r²SCAN+rVV10 gives erbium-doped HfO2, antipolar orthorhombic phase (Pbca), 12.5% of cation sites doped, 3.12% of oxygen sites vacant as compensation (stress-free, one quasi-random Hf28Er4O62 cell) an effective coordination number of Er of 6.7, an average bond distance of Er to its bonded neighbors of 2.273 Å, an effective coordination number of Hf of 6.6, an average bond distance of Hf to its bonded neighbors of 2.125 Å, an effective coordination number of O of 3.4 and an average bond distance of O to its bonded neighbors of 2.136 Å. HSE06 hybrid DFT predicts that Si on Al's site next to a vacancy of Al in α-Al2O3 (R-3c) (charge -1, spin 1/2, about C1 symmetry, nucleus: Si with 6 O at 1.75 to 1.88 Å, part of the defect, 5.48 Å from the atom with the most spin) (remark: the isotropic part lacks core polarization) has an isotropic HFCC of ²⁹Si of 0.20 MHz and an axial spin-dipolar term b of the ²⁹Si A-tensor (A∥ = a_iso + 2b) of -0.10 MHz. TASK on r²SCAN geometries predicts that rhombohedral InGaZnO4 (R3m) with Ge substituting for 25% of the Zn (3.1×10²¹ dopants per cm³) (crystal with Ga and Zn in separate layers, periodic array of neutral dopants, at the undoped r2SCAN lattice, no spin-orbit coupling) (remark: not checked against measurements) has a rigid-band Fermi level above the CBM of the pristine host at the same electron density of 2.621 eV and a Fermi-level DOS of the undoped crystal in the rigid-band approximation (RBA) at the same electron density n of 5.4e+21 per eV per cm³. optB88-vdW//rev-vdW-DF2 gives cubic NbO (No. 221) (remark: not checked against measurements; has imaginary modes) a ΔGf(200 °C) from Nb(s) and O2(g, 1 bar), harmonic approximation of -1.999 eV atom⁻¹, a ΔGf(300 °C) from Nb(s) and O2(g, 1 bar), harmonic approximation of -1.952 eV atom⁻¹ and a ΔGf(400 °C) from Nb(s) and O2(g, 1 bar), harmonic approximation of -1.905 eV atom⁻¹. ωB97M-V//ωB97X-D3(BJ) gives the gas-phase dissociation CI3⁻ → CI2⁻ + I (remark: not checked against measurements) a fragmentation energy at 0 K of 2.04 eV. transition-state theory on optB88-vdW//r²SCAN+rVV10 gives the reaction BuSH → SBu* + H* (by S-H scission, on the surface's metal atoms; BuSH = butanethiol) on bare TiN(100) (1.16 nm² cell, gas at 10 Pa) (remark: r2SCAN+rVV10 missed its lab check on sticking probabilities; a structure isn't fully relaxed; assumes that the H is carried off) a base-10 logarithm of the per-site net rate in s⁻¹ at 150 °C, assuming no competing reactions of 4.3, a base-10 logarithm of the per-site net rate in s⁻¹ at 250 °C, assuming no competing reactions of 3.8, a base-10 logarithm of the per-site net rate in s⁻¹ at 350 °C, assuming no competing reactions of 3.3 and a base-10 logarithm of the per-site net rate in s⁻¹ at 450 °C, assuming no competing reactions of 2.9. r²SCAN+rVV10 predicts that the reaction O-H* + SiMe3(NC4H8) → O-SiMe3* + pyrrolidine (first ligand exchange) on hydroxylated monoclinic HfO2(-111) with 2.3×10¹⁴ cm⁻² terminal and 2.3×10¹⁴ cm⁻² bridging OH groups (1.31 nm² cell) (remark: not checked against measurements) has a pre-reaction adsorption energy, negative when bound of -1.38 eV, an E_rxn (separated products vs. separated reactants) of -1.01 eV, a product-complex energy relative to the separated reactants (products adsorbed, not yet desorbed) of -1.61 eV and an energy required to desorb the gaseous product of 0.59 eV. transition-state theory on r²SCAN+rVV10 gives the reaction Hf-O-H* + GaMe3 → Hf-O-GaMe2* + CH4 (next cycle's ligand exchange; following O-H* + HfCl4 → O-HfCl3* + HCl and then O-HfCl3* + H2O → O-HfCl2(OH)* + HCl and then O-HfCl2(OH)* + H2O → O-HfCl(OH)2* + HCl and then O-HfCl(OH)2* + H2O → O-Hf(OH)3* + HCl; the grafted Hf is bonded to one O and one OH of the surface) on SiO2(101) surface (α-cristobalite) bearing 4.9 OH/nm² as single silanols (1.63 nm² cell) (remark: this method missed its lab check on barriers) a log10 of the surface reaction rate constant in s⁻¹, starting from the adsorbed state, at 300 °C of 6.2 and a log10 of the surface reaction rate constant in s⁻¹, starting from the adsorbed state, at 400 °C of 7.1. rev-vdW-DF2//r²SCAN+rVV10 predicts that the removal of one surface atom as RuCl4(g) on Cl/Ru(0001) with 7.9 Cl atoms nm⁻² adsorbed on the originally clean surface (0.76 nm² cell) (remark: not checked against measurements; an upper bound) has an energy of removal at the most favourable site found, using surface ligands where any are needed of 8.25 eV. harmonic transition-state theory on rev-vdW-DF2 predicts that the reaction SiH4* → SiH3* + H* on Mo(110) precovered with 5.3 Cl per nm² (1.12 nm² cell) (remark: this method missed its lab check on clean surfaces' barriers; the layer rearranges into a higher form than its reference, and a lower one may exist; it may split as it lands) has a log10 of the rate constant of the forward reaction in s⁻¹ at 200 °C of 12.9, a log10 of the rate constant of the forward reaction in s⁻¹ at 300 °C of 13.0 and a log10 of the rate constant of the forward reaction in s⁻¹ at 400 °C of 13.0. TASK gives O-deficient site (V_O) with added S close to the a-HfO2/a-InGaZn4O7 interface (0.2 Å into the amorphous HfO2 from interface 1) (remark: one site in one model; a metastable level in HSE06; includes a wider rearrangement of the stack; the same calculation in HSE06 missed its lab check) a (+4/+3) charge transition level above the a-InGaZn4O7 VBM of 2.11 eV, a (+3/+2) charge transition level above the a-InGaZn4O7 VBM of 0.91 eV, a (+2/+1) charge transition level above the a-InGaZn4O7 VBM of 2.00 eV and a (+1/0) charge transition level above the a-InGaZn4O7 VBM of 0.52 eV. r²SCAN+rVV10 gives single Fe atom on freestanding pristine monolayer HfS2 in the 1T phase (where it lands) a net atomic charge of Fe from Bader analysis of 0.60 e, a Hirshfeld moment on Fe of 2.54 μ_B, a spin moment of the whole cell (N↑ − N↓) of 2 μ_B, a nearest-neighbor Fe–S distance of 2.22 Å and a nearest-neighbor Fe–Hf distance of 2.86 Å. r²SCAN-D4//ωB97X-D3(BJ) gives electron-impact dissociative attachment of CHF=CH gas producing CHFC + H⁻ (parent molecule: 2-fluorovinyl radical) (remark: not checked against measurements) a thermochemical reaction threshold ΔE(0 K) of 3.71 eV. PBE0-D3(BJ)//ωB97X-D3(BJ) gives the gas-phase dissociative electron attachment e⁻ + P(OMe) → P + OCH3⁻ (remark: not checked against measurements) a thermochemical reaction threshold ΔE(0 K) of 1.84 eV. rev-vdW-DF2//r²SCAN+rVV10 predicts that GeCl4 adsorbed on bare anatase TiO2(101) (coverage 0.86 per nm², intact) (remark: not checked against measurements; at best metastable, as a reacted form is lower in r2SCAN+rVV10) has an E_slab+ads − E_slab − E_ads,free of -0.56 eV. r²SCAN+rVV10 predicts that the zinc-blende phase of AlN in which calcium substitutes for 8.33% of the cations and oxygen for 8.33% of the anions (stress-free, one quasi-random Al44Ca4N44O4 cell) has a mean Bader charge on Al atoms of 2.49 e, a mean Bader charge on Ca atoms of 1.45 e, a mean Bader charge on N atoms of -2.47 e and a mean Bader charge on O atoms of -1.71 e. r²SCAN+rVV10 gives a surface W atom (bonded to 10 W, and to O of the adsorbate; level with the adsorbate-free surface's top heavy atom; one of 2 alike) beside reacted CO2 (split into CO (on W) and O (on W)) on W(110) (clean surface) (coverage 0.88 per nm²) (remark: other products may be lower) a shortest W–W bond length of 2.67 Å, a d_max(W–W) of 3.17 Å and a tungsten–oxygen bond distance to the adsorbate of 2.04 Å. B3LYP-D4/C-PCM predicts that the first transition state in the aqueous cleavage of the Si-C bond of Si(OH)3-CH2SiH3 (a cluster model of SiC or SiCO) by HF (no further explicit waters, etchant at 1 mol/L, associative path; at this point: Si-F forms and H transfer) has an interatomic distance r(Si-C) for the bond to the departing group of 1.837 Å, an absolute value of the imaginary frequency of 316 cm⁻¹, a length of the forming Si–F bond of 2.231 Å and an angle between the forming bond and the leaving-group bond of 86 deg. rev-vdW-DF2 on r²SCAN+rVV10 geometries gives the reaction C=C + H2O → C(OH)-CH of one molecule with one C=C bond in a-C:H with 36 at.% H (modeled as C96H54) (at one 1.34 Å bond picked as typical, with the attacked C bonded to 1 H and 2 C, and the double bond's other C to 1 H and 2 C at angles of 119° and 121° to the bond) (remark: barely checked against measurements; the glass is a bond-switching model; probably about 0.2 eV too low, to judge by coupled cluster on molecules) an energy of the activated complex relative to the free gas and the bare glass of 2.53 eV and an activation barrier ΔE‡ referenced to the molecule's most stable precursor state at the bond of 2.34 eV. r²SCAN-D4//ωB97X-D3(BJ) predicts that gaseous SnEt3 (name: triethyltin) (remark: not checked against measurements) has a vertical ionisation energy (VIE) of 6.94 eV, an adiabatic ionisation potential (AIP) of 6.18 eV, a vertical electron affinity EA_v of 0.90 eV, an adiabatic electron affinity of 1.55 eV and a VDE (anion) of 1.86 eV. r²SCAN on r²SCAN+rVV10 geometries predicts that a c-ZrO2 (111) slab in vacuum (Fm-3m, 5 cation layers) (in-plane lattice relaxed, with areas as cut, bare, held to its symmetry) (remark: not checked against measurements; keeps its phase only while its symmetry is held) has an E_surf (mean of both faces) of 0.93 J m⁻², a ΔE_tot w.r.t. the bulk P21/c phase of 427.3 meV per cation and an absolute vacuum-level difference between the two surfaces of 0.00 eV. LAK + Boltzmann transport with a constant mean free path gives orthorhombic CuS2 (No. 58) (r2SCAN structure, axes c < a < b) (remark: not checked against measurements) an orbital magnetoresistance with the field perpendicular to the current (three-axis average, field × mean free path = 100 T nm) of 0.32 %, an orbital magnetoresistance with the field perpendicular to the current (three-axis average, field × mean free path = 1000 T nm) of 12 %, a longitudinal Lorentz-force magnetoresistance Δρ/ρ0 (three-axis mean, B × mean free path = 100 T nm) of 0.19 % and a longitudinal Lorentz-force magnetoresistance Δρ/ρ0 (three-axis mean, B × mean free path = 1000 T nm) of 6.6 %. DFT-LDA predicts that Pca2₁ Hf0.5Zr0.5O2 with 6.25% La on cation sites, compensated by vacancies on 1.56% of O sites (clamped to the polar phase's (111) plane at +2% biaxial strain, in its own lowest orientation, one quasi-random Hf15Zr15La2O63 cell) (remark: not checked against measurements) has a relative energy with respect to the ferroelectric Pca2_1 film of 0.0 meV per formula unit. transition-state theory on ωB97M-V//r²SCAN+rVV10 with a CCSD(T) cluster correction predicts that the reaction SiH2* → Si* + H2(g) (elimination from an adsorbed fragment; the group's H leaves with one of its own H atoms) bridging neighbouring atoms of two dimers in one row (Ge and Ge) on otherwise H-passivated Si(001)-2×1 surface with Ge as the topmost atomic layer (2.36 nm² cell) (remark: not checked against measurements) has a log10 of k in 1/s for the activated step at a temperature of 400 °C of -2.1, a log10 of k in 1/s for the activated step at a temperature of 600 °C of 1.5, a log10 of k in 1/s for the activated step at a temperature of 800 °C of 3.8 and a log10 of k in 1/s for the activated step at a temperature of 1000 °C of 5.4. r2SCAN meta-GGA predicts that migration of the Mo_Co–V_Co pair in CaF2-type CoSi2 (path: the lowest for long-range travel) (remark: not checked against measurements) has a diffusion barrier of 2.60 eV, a migration volume (positive if pressure raises the barrier) of 6.0 Å³, a biaxial strain sensitivity of the activation energy for migration, (001) plane, tension positive, signed minimum over orientations of -177 meV/%, a dE_m/dε for in-plane biaxial strain, (001) plane (ε > 0 in tension, max. over orientations) of 105 meV/%, a smallest signed change in migration barrier per unit tensile strain over all orientations, uniaxial stress along [100] of -120 meV/% and a (∂Em/∂ε)_max over orientations, uniaxial stress along [100], tension positive of 55 meV/%. r2SCAN meta-GGA gives interstitial carbon (C_i) in diamond cubic Si (in its lowest form at each charge) a ΔV_rel (q = -1, EF = EV) of 6.0 Å³, a relaxation volume in charge state -1 with the Fermi level at the conduction band minimum of 8.8 Å³, a min. slope of formation energy vs. (001) biaxial tensile strain across orientational variants of the defect, q = -1, EF = VBM of -144 meV/%, a largest (most positive) strain derivative of the formation energy among defect orientations, (001) biaxial tension, charge state -1, Fermi level at the valence band maximum of 152 meV/%, a dE_f/dε for uniaxial stress ∥ [110] (ε > 0 in tension, q = -1, EF = E_VBM, min. over orientations) of -68 meV/% and a formation energy change per unit tensile strain under [110] uniaxial stress, highest value over orientations, q = -1, EF at the valence band maximum of 118 meV/%. PBEsol on r²SCAN+rVV10 geometries gives a free-standing (101) film of 8 cation layers cut from polar orthorhombic (Pca21) Hf0.5Zr0.5O2 (polar axis c, Hf and Zr in alternate planes, at -1.5% biaxial strain, bare, faces named by its polarization as cut) (remark: not checked against measurements) an energy of the equally strained parent crystal relative to the unstrained bulk monoclinic (P21/c) phase of 70.5 meV per cation. ωB97M-V//r²SCAN+rVV10 predicts that the reaction LaCl* + F* + SiCl4(g) → LaCl2* + SiFCl3(g) at a top La atom (originally bonded to 9 F) on LaF3(0001) slab (1.33 nm² cell) (remark: not checked against measurements) has a ligand uptake energy (negative = exothermic) of -0.69 eV. B3LYP-D4/C-PCM predicts that the first saddle point on the reaction path for In–P bond rupture by HBr in water-solvated In(OH)2(H2O)-PH2 (cluster model for InP) (3 further explicit waters, etchant at 1 mol/L, its parts already together, a path on which the metal first binds the new group; at this point: In-Br forms) has an interatomic distance r(In-P) for the bond to the departing group of 2.494 Å, an absolute value of the imaginary frequency of 52 cm⁻¹, a length of the forming In–Br bond of 3.279 Å and an angle between the forming bond and the leaving-group bond of 82 deg. r2SCAN meta-GGA gives cubic Rh3HfB (No. 221) (r2SCAN structure) (remark: its Fermi surface is small, so slight doping could change this greatly; it has a gap, or nearly one, in some functional, so may be no metal) a Fermi velocity averaged over the Fermi surface of 3.48 ×10⁵ m/s. r²SCAN+rVV10 predicts that wurtzite Al0.67Sc0.33N with Y on 16.7% of the cation sites ((0001) film at 0% biaxial strain, one quasi-random Al24Sc16Y8N48 cell, single domain) (remark: this method missed its lab check) has a substrate-clamped piezoelectric constant d33,f in the out-of-plane direction of 17.49 pm/V. detailed balance with unit sticking on optB88-vdW//rev-vdW-DF2 gives Al(CH3)ClI adsorbed on the Al/Sc-terminated Al3Sc(111) surface (remark: the same calculation in rev-vdW-DF2 missed its lab check on binding energies; some starts fell apart, so it may be short-lived) a log10 of the thermal desorption rate constant k_des in s⁻¹ at 200 °C of -4.3, a log10 of the thermal desorption rate constant k_des in s⁻¹ at 300 °C of -0.5 and a log10 of the thermal desorption rate constant k_des in s⁻¹ at 400 °C of 2.0.